formula  symmetry  system  functional  remark  defect formation energy [eV]
Ra2YMoO6  Fm-3m  neutral O vacancy, 30-atom cell, from the pure elements  r²SCAN  -  6.3
intermetallic Pd5Al6  C2/m  neutral palladium vacancy (V_Pd) (site 1 of 3), Al-rich environment, 33 atoms per supercell  MS0  doubtful: it includes the strain energy of another functional's geometry  0.5